Q: What does optB86b-vdW give for neutral antisite W on the Al sublattice (site 1 of 2) in WAlN2 (space group No. 156) (32-site supercell)?
A: The N(E) within ~0.4 eV of E_F is 0.246 states/eV per atom.

Task: estimate the MACE-MPA-0 (machine-learned potential) result for Zr8Ga2BC (space group No. 89).
Answer: volume 18.2 A^3/atom